First-principles data

At the r2SCAN+rVV10 shifted to the HSE06 gap level, monoclinic UOIBr [#7] shows a refractive index at 589 nm (nearly perpendicular to the bc plane) of 2.48, a refractive index at 589 nm (at 3° from c) of 2.78 and a refractive index at 589 nm (along b) of 3.20.